Computed values

LaAgSi2 (Cmcm) was studied in r2SCAN meta-GGA, where its density equals 6.13 g/cm³, its energy above competing phases equals -4 meV/atom and its states at Fermi level equals 0.26 per eV per atom.

Within r2SCAN meta-GGA, Sr$_3$Hf$_2$O$_7$ (Cmcm) is found to have a density of 6.95 g/cm³, an energy above competing phases of 9 meV/atom and a cohesive energy of 6.70 eV/atom.

Within r2SCAN meta-GGA, CuSbAs$_2$ (Pmn2$_1$) is found to have a density of 5.76 g/cm³, an energy above competing phases of 9 meV/atom, a cohesive energy of 3.04 eV/atom and a states at Fermi level of 0.08 per eV per atom.

corundum-type In2O3 (R-3c) was studied in r2SCAN meta-GGA, where its density equals 7.23 g/cm³, its energy above competing phases equals 21 meV/atom and its cohesive energy equals 4.49 eV/atom. When In2O3 (R-3c) is measured, the density is 7.31 g/cm³ (corundum type, calculated from cell). When In2O3 (Ia-3) is measured, the cohesive energy is 4.46 eV per atom (heats of formation).

Within r2SCAN meta-GGA, Sc$_2$Ti$_2$N$_3$ (I4/mmm) is found to have a density of 4.54 g/cm³, an energy above competing phases of 149 meV/atom, a cohesive energy of 6.26 eV/atom and a states at Fermi level of 0.48 per eV per atom.

Within r2SCAN meta-GGA, MnNi$_3$Ge$_2$ (P6$_3$/mmc) is found to have a density of 8.41 g/cm³, an energy above competing phases of 29 meV/atom, a cohesive energy of 4.43 eV/atom and a states at Fermi level of 0.56 per eV per atom.

BiMoO$_4$ (Pnna) was studied in r2SCAN meta-GGA, where its density equals 7.54 g/cm³, its energy above competing phases equals 54 meV/atom and its cohesive energy equals 4.99 eV/atom.

Within r2SCAN meta-GGA, BaHf(PO$_4$)$_2$ (C2/m) is found to have a density of 4.70 g/cm³, an energy above competing phases of -15 meV/atom and a cohesive energy of 6.26 eV/atom.

NiSeO$_4$ (Cmcm) was studied in r2SCAN+U, where its density equals 4.77 g/cm³ and its energy above competing phases equals -79 meV/atom. In experiments on it, the density is 4.808 g/cm³ (NiSO4 type, 298 K, X-ray density, X-ray powder diffraction).

Ti$_2$SbP (P6$_3$/mmc) was studied in DFT (PBEsol), where its density equals 5.91 g/cm³, its energy above competing phases equals -30 meV/atom and its states at Fermi level equals 0.33 per eV per atom.

ZrAl3-type MnPd$_3$ was studied in r2SCAN meta-GGA, where its density equals 10.44 g/cm³, its energy above competing phases equals -4 meV/atom, its cohesive energy equals 4.24 eV/atom and its states at Fermi level equals 0.77 per eV per atom.

SiSe (Pnma) was studied in r2SCAN+rVV10, where its density equals 4.06 g/cm³, its energy above competing phases equals 404 meV/atom and its cohesive energy equals 3.73 eV/atom.

Within r2SCAN+rVV10, Cd$_4$ZnSe$_5$ (I$\bar{4}$) is found to have a density of 5.58 g/cm³, an energy above competing phases of 3 meV/atom and a cohesive energy of 2.79 eV/atom.

Cu$_3$Mg$_2$AsO$_6$ (R$\bar{3}$c) was studied in r2SCAN meta-GGA, where its density equals 5.18 g/cm³, its energy above competing phases equals 8 meV/atom and its cohesive energy equals 4.56 eV/atom.

Within r2SCAN meta-GGA, Ta$_2$NiRh$_5$ (Pbam) is found to have a density of 13.80 g/cm³, an energy above competing phases of 6 meV/atom, a cohesive energy of 6.57 eV/atom and a states at Fermi level of 0.64 per eV per atom.

Sc$_2$BiSe (P6$_3$/mmc) was studied in r2SCAN meta-GGA, where its density equals 6.54 g/cm³, its energy above competing phases equals 86 meV/atom, its cohesive energy equals 4.47 eV/atom and its states at Fermi level equals 0.57 per eV per atom.

zircon (ZrSiO$_4$) was studied in r2SCAN meta-GGA, where its density equals 4.63 g/cm³, its energy above competing phases equals -40 meV/atom and its cohesive energy equals 7.04 eV/atom. In the lab, ZrSiO4 (I41/amd) shows a density of 4.6 g/cm³ (zircon, pycnometry).

Within r2SCAN meta-GGA, Lu$_2$CoGa$_8$ (P4/mmm) is found to have a density of 8.61 g/cm³, an energy above competing phases of -2 meV/atom, a cohesive energy of 3.74 eV/atom and a states at Fermi level of 0.35 per eV per atom.

YBiTe (P4/nmm) was studied in r2SCAN+rVV10, where its density equals 7.97 g/cm³, its energy above competing phases equals -13 meV/atom, its cohesive energy equals 4.33 eV/atom and its states at Fermi level equals 0.12 per eV per atom.

Within r2SCAN+rVV10, Zr5Ge2Bi2 (Cmce) is found to have a density of 8.59 g/cm³, an energy above competing phases of 2 meV/atom, a cohesive energy of 5.54 eV/atom and a states at Fermi level of 0.60 per eV per atom.

Sc$_4$PtZn$_3$ (Pmmm) was studied in r2SCAN meta-GGA, where its density equals 6.52 g/cm³, its energy above competing phases equals 3 meV/atom, its cohesive energy equals 3.93 eV/atom and its states at Fermi level equals 0.57 per eV per atom.

BaAg$_4$Ge$_2$ (Cmmm) was studied in r2SCAN meta-GGA, where its density equals 7.88 g/cm³, its energy above competing phases equals 50 meV/atom, its cohesive energy equals 3.26 eV/atom and its states at Fermi level equals 0.37 per eV per atom.

Within r2SCAN+U, CaCuO2 (P4/mmm) is found to have a density of 4.82 g/cm³ and an energy above competing phases of 13 meV/atom.

MgSb$_4$Se$_7$ (P$\bar{3}$m1) was studied in r2SCAN+rVV10, where its density equals 5.62 g/cm³, its energy above competing phases equals 23 meV/atom and its cohesive energy equals 3.11 eV/atom.